Computed values

ωB97M-V//r2SCAN+rVV10 gives the etch step *Zn + *SH + HCl(g) → *Zn-Cl + H2S(g) (HCl turning SH into H2S; once the site has reacted with 1 HCl) on bare zinc-blende ZnS(110) (1.22 nm² cell) (remark: not checked against measurements; other bonds change too) an energy of reaction at the most favorable site found, from isolated reactants to desorbed products of -0.24 eV.

TASK predicts that a V_N–O complex near the interface of SiO2 with Si3N4 (d_int = 0.7 Å (in a-Si3N4, from interface #1)) (remark: one site in one model; shallow levels aren't counted) has a stable charge state at the VBM of amorphous Si3N4 of 1 e and a stable defect charge for the Fermi level at the bottom of the conduction band of amorphous Si3N4 of -1 e.

TASK predicts that Ga_Si near the a-SiO2/a-InGaZnO4 interface (5.7 Å from interface 2 in a-SiO2, coordinated by 4 O) (remark: one site in one model; one charge is only metastable; the same calculation in HSE06 missed its lab check) has a (0/-1) charge transition level above the a-InGaZnO4 VBM of -0.03 eV.

r2SCAN on HSE06 geometries predicts that La on Zr's site next to Ta on Hf's site in HfZrO4 in Pc (polar orthorhombic phase, Hf and Zr in alternate (001) planes, charge -1, spin 1/2, about C1 symmetry, nucleus: Zr with 7 O at 2.04 to 2.26 Å, 3.45 Å from the atom with the most spin) has an integrated spin magnetization in the atom's Voronoi volume of 0.015 electrons.

PBEsol + non-self-consistent spin-orbit coupling on rescaled r2SCAN geometries predicts that a freestanding 0.7-nm-thick (001)-oriented thin film of diplatinum silicide (Pt2Si) in I4/mmm, No. 139 (5-layer slab, Si-terminated on both sides) has an electronic density of states at the Fermi energy, N(EF) of 0.464 states/(eV atom).

transition-state theory on RPBE with r2SCAN+rVV10's prefactor gives a single Ti adatom at a close-packed step of Ag(100) (remark: the same calculation in r2SCAN+rVV10 missed its lab check on barriers; the adatom is metastable, as it's lower once it enters or rearranges the surface) a downhill hop rate across the step edge, per path, 25 °C of 0.071 s⁻¹, a downhill hop rate across the step edge, per path, 100 °C of 44 s⁻¹, a downhill hop rate across the step edge, per path, 250 °C of 66000 s⁻¹ and a downhill hop rate across the step edge, per path, 400 °C of 3.8e+06 s⁻¹.

B3LYP-D4/C-PCM gives the first intermediate in the aqueous cleavage of the Ge-N bond of GeF3-NHGe(OH)3 (a cluster model of the oxidised surface of a nitride of Ge) by H2O2 (keeping its O-O bond) (3 further explicit waters, etchant at 1 mol/L, associative path; at this point: adduct) a germanium–nitrogen separation along the bond to the leaving group of 1.816 Å, a new Ge–O bond length of 1.943 Å and an angle between the newly formed bond and the leaving-group bond of 98 degrees.

r2SCAN+rVV10 gives a single W adatom on Mo(110) with Ga in a quarter of its top layer (remark: the added element's arrangement is assumed) a shortest distance to an Mo atom at the most stable adsorption site of 2.39 Å, an adatom height at the lowest-energy site, relative to the outermost atom of the clean surface of 1.55 Å, a Bader charge at the most stable site of -0.16 e and an abs(ms) of the adatom from Hirshfeld partitioning, lowest-energy adsorption site of 0.00 μB.

HSE06 on r2SCAN geometries predicts that a Zn atom (bonded to 4 O; 3.37 Å from the defect) at an O vacancy holding one H (charge -1; as H on metal; the missing O was bonded to 2 In and 2 Zn; nearest metals Zn at 1.9 Å, In at 2.1 Å, In at 2.3 Å, Zn at 2.7 Å and Zn at 3.2 Å) in amorphous InZnO_x (In/Zn = 1/2) (remark: such values missed their lab check; a learned potential made the glass; it may ionize in a larger cell; metals trap two of the electrons, and in HSE06 such forms are almost never as stable as charge +1) has a ⁶⁷Zn NMR quadrupolar coupling parameter C_Q of 19.1 MHz.

r2SCAN + T-matrix and Boltzmann transport predicts that a Zr_Ga center in ZB gallium monoarsenide (charge 0, 1 unpaired e⁻, defect conc. 1E20/cm³) (remark: this method missed its lab check; leaves out scattering by the defect's spin or reorientation) has an average phonon-defect scattering rate at 0.5 THz due to the mass difference only of 0.0011 ns⁻¹, an average phonon-defect scattering rate at 1 THz due to the mass difference only of 0.022 ns⁻¹, an average phonon-defect scattering rate at 1.5 THz due to the mass difference only of 0.20 ns⁻¹, an average phonon-defect scattering rate at 2 THz due to the mass difference only of 2.0 ns⁻¹, an average phonon-defect scattering rate at 3 THz due to the mass difference only of 3.0 ns⁻¹ and an average phonon-defect scattering rate at 4 THz due to the mass difference only of 0.55 ns⁻¹.

DFT-LDA predicts that (Sc, F) co-substituted perovskite SrHfO3 (1 Sc on Hf sites and 1 F on O sites per 8 formula units) (minimum-energy configuration among those sampled, fully optimized, P1 symmetry, a ≤ b ≤ c in pseudocubic notation) (remark: the same calculation in r2SCAN+rVV10 missed its lab check) has a wavenumber of the soft transverse optical phonon polarised along b of 238 cm^-1, a soft-mode share of the b-axis lattice permittivity of 0.18 and a c-axis soft-mode contribution normalized to the c-axis ionic dielectric constant of 0.10.

r2SCAN + harmonic transition-state theory gives B migration by the interstitial mechanism in V in Im-3m (under 1 bar each of B2H6 and H2, as if the solution stayed dilute and no compound formed) (remark: this method missed its lab check on diffusivities; run without spin, though r2SCAN would give the crystal moments; beyond the dilute limit, so only a formal value) a log10 P (permeability in atoms/m/s, T = 100 °C) of 21.5, a log10 P (permeability in atoms/m/s, T = 400 °C) of 24.6 and a log10 P (permeability in atoms/m/s, T = 800 °C) of 26.2.

PBEsol on r2SCAN geometries gives the recoil ejection of GeH from the surface of Ge(100)-(2×1) with H-saturated dimers (1 H on each dimer Ge) (whole-group recoil of GeH (3 Ge-Ge bonds to the surface, Ge depth 1.45 Å below the highest atom), polar angle 25° from the outward normal, random unblocked azimuth, 1.28 nm² cell, 0 K) (remark: the same calculation in r2SCAN missed its lab check on differences between elements' cohesive energies) a single-point removal energy of neutral GeH with no geometry optimization of 5.84 eV.

PBEsol on HSE06 geometries predicts that a Hf_Zr-Ge_Zr pair in monoclinic zirconium(IV) oxide (charge +1, spin 1/2, about C1 symmetry, nucleus: O with 3 Zr at 2.06 to 2.15 Å, 2.62 Å from the atom with the most spin) has an isotropic ¹⁷O HFCC of -7.46 MHz, a ¹⁷O dipolar hyperfine coupling T (A∥ = a_iso + 2T) of -16.2 MHz, a ¹⁷O CQ of -1.23 MHz and an integrated spin magnetization in the atom's Voronoi volume of 0.105 electrons.

LAK on r2SCAN geometries gives an O atom (bonded to 3 In; 3.24 Å from the defect) at two interstitial H from a split H2 (charge 0; as one H on metal and a hydroxyl; the metals nearest to either H are Zn at 1.6 Å, Zn at 1.7 Å, In at 2.6 Å, Zn at 2.6 Å and In at 2.6 Å) in amorphous InZnO_x (In/Zn = 2/1) (remark: such values missed their lab check; a learned potential made the glass) a ¹⁷O C_Q of 4.32 MHz.

harmonic transition-state theory on RPBE//rev-vdW-DF2 gives the splitting of adsorbed Si3H8 into adsorbed SiH3SiHSiH3 and one hydrogen adatom on Si-terminated NiSi2(111) with silicon predeposited at an areal density of 15.6 atoms/nm² (1.15 nm² of surface per periodic cell) (remark: the reactant is unbound in this method, so this means little) a log10 of the forward rate constant in s⁻¹ at 200 °C of 5.7, a log10 of the forward rate constant in s⁻¹ at 300 °C of 6.9 and a log10 of the forward rate constant in s⁻¹ at 400 °C of 7.8.

transition-state theory with Eckart tunneling on r2SCAN-D4//ωB97X-D3(BJ) gives the gas-phase abstraction reaction of SiH2Cl2 with GeH3 to give SiH2Cl and GeH3Cl a common logarithm of the high-pressure limiting rate coefficient in cm³ molecule⁻¹ s⁻¹ at 100 °C of -24.8, a common logarithm of the high-pressure limiting rate coefficient in cm³ molecule⁻¹ s⁻¹ at 200 °C of -22.4, a common logarithm of the high-pressure limiting rate coefficient in cm³ molecule⁻¹ s⁻¹ at 300 °C of -20.8 and a common logarithm of the high-pressure limiting rate coefficient in cm³ molecule⁻¹ s⁻¹ at 400 °C of -19.6.

rev-vdW-DF2 gives adsorbed AlHCl2 → adsorbed AlHCl + adsorbed Cl on θ-CuAl2(101) with Al/Cu termination (remark: this method missed its lab check) an ETS − EIS, with the adsorbed reactant as initial state of 0.14 eV and a transition-state level on the energy profile, with the gas-phase reactant as zero of -1.29 eV.

r²SCAN gives an O atom (of a hydroxyl; neighbours Zn at 1.91 Å (which has 5 O), In at 2.15 Å (6 O), In at 2.59 Å (6 O); H at 0.999 Å; 1.0 Å from the defect) at interstitial H (charge -1; as a hydroxyl; nearest metals Zn at 2.3 Å, In at 2.4 Å, In at 2.5 Å, In at 3.0 Å and In at 3.2 Å) in a-InGaZnO (In:Ga:Zn = 3:1:1) (remark: such values missed their lab check; a learned potential made the glass; it may ionize in a larger cell; metals trap two of the electrons, and in HSE06 such forms are almost never as stable as charge +1; the sign means little, as η is near 1) a ¹⁷O C_Q of -4.12 MHz and an asymmetry parameter of the nuclear quadrupole interaction of 0.97.

r2SCAN+rVV10 on rescaled rev-vdW-DF2 geometries gives Ru_Ta in ε-TaN(10-11) (N termination, site depth 0.9 Å) (remark: the same calculation in rev-vdW-DF2 missed its lab check on pure metals) an E_f(Ru_Ta) with respect to solid Ru and Ta of 2.23 eV and a segregation energy relative to the equivalent site 3.3 Å below the surface (negative if this site is favored) of -0.90 eV.

HSEsol predicts that a Sc_Si-Be_Si pair in 4H-carborundum (charge-state-specific ground-state geometry) (remark: not checked against measurements) has a relaxation volume ΔV_rel of the -1 charge state, Fermi energy at the valence band edge of 3.1 Å³, a ΔV_rel (q = -1, EF = EC) of 2.7 Å³, a change in formation energy per unit tensile biaxial strain in the (001) plane for charge state -1 with the Fermi level at the valence band maximum of 11 meV/%, a strain derivative of the defect formation energy for uniaxial stress along [100] (tensile strain positive), charge state -1, EF at the VBM, minimum over defect orientations of -139 meV/% and a maximum strain derivative of the defect formation energy over orientations, uniaxial tension along [100], charge state -1, Fermi level at the VBM of 186 meV/%.

r2SCAN+rVV10//rev-vdW-DF2 predicts that loss of one H atom from adsorbed SiHBr to the surface, forming SiBr* and H*, on Si-terminated Mo5Si3(110) (remark: not checked against measurements) has a ΔEr (each adsorbed species calculated separately) of -0.29 eV.

HSE predicts that a Sb_Ta center in B-ditantalum pentoxide in C2/c, No. 15 (remark: this charge state isn't settled) has a d_min(Sb–O), q = +2 of 1.88 Å and an off-centre displacement of the Sb atom at charge +2 of 0.21 Å.

r2SCAN-D4//ωB97X-D3(BJ) gives the gas-phase ligand-exchange reaction InF3 + SiCl4 → InClF2 + SiCl3F (remark: not checked against measurements; part of the path wasn't followed, so the barrier may be higher) a ΔH‡(298 K) from separated reactants on the singlet surface of -26.7 kJ/mol.